compound	functional	closest Ba-O separation between the central atom and its ligands [Å]	longest Ba-O bond length, centre to ligand [Å]	central Ba atomic charge from intrinsic atomic orbitals [e]	QTAIM charge on the central Ba [e]	M···M distance (M = central atom) [Å]
gaseous [Ba(OH)2]2	PBE0-D3(BJ)	2.296	2.690	1.91	1.65	3.494